At the the study of doping limits (r2SCAN+rVV10, against HSE06's band edges) level, ScSbSe3 (space group R3m, No. 160) shows an n-type doping limit below the conduction band minimum of 0.88 eV, a p-type Fermi level limit above E_v of -0.52 eV and a minimum of the electron and hole doping limits of -0.52 eV.
According to r²SCAN, Y2ScSiC (space group Cmcm, No. 63) has a total magnetic moment per atom of 0.00 Bohr magnetons per atom.
At the r2SCANh level, Li12Zr4Nb4Te7SeO48 (space group P1) shows a calculated band gap of 3.44 eV.
At the r²SCAN level, Ti5Si3O (space group P6_3/mcm, No. 193) shows a ΔE_f of -1.31 eV/atom.
According to r2SCAN+rVV10, Li2CdSe2 (space group Pmn2_1, No. 31) has an average volume per atom of 22.3 A^3/atom.
At the HSE level, Ta2NF7 (space group C2/m, No. 12) shows a total magnetic moment per atom of 0.00 Bohr magnetons per atom.
At the r2SCAN+rVV10, against HSE06's band edges level, the point defect Ge_{P} in GePBr (space group Pnma, No. 62) shows a donor transition level below the conduction band minimum of 1.95 eV, an acceptor charge transition level referenced to the VBM of 1.25 eV, a deepest defect transition level, from the nearer of the VBM and CBM of 1.25 eV, a defect emission peak energy of 0.82 eV and a defect capture barrier E_b (classical) of 0.30 eV.
According to r2SCAN+rVV10, the (0001) surface of bismuth(III) telluride (Bi2Te3) (space group P-3c1, No. 165) has a surface energy σ of 0.11 J m⁻².
According to r²SCAN, Y2AlSi (space group P21/m) has a total magnetic moment per atom of 0.00 Bohr magnetons per atom.
At the r2SCAN+rVV10 level, BaAl2Se4 (space group Cccm) shows an average volume per atom of 28.6 A^3/atom.
At the evGW0 level, CdHSF (space group Pmn2_1, No. 31) shows a calculated band gap of 3.50 eV.
At the HSE level, HfGe3O8 (space group P2/c) shows a calculated band gap of 4.76 eV.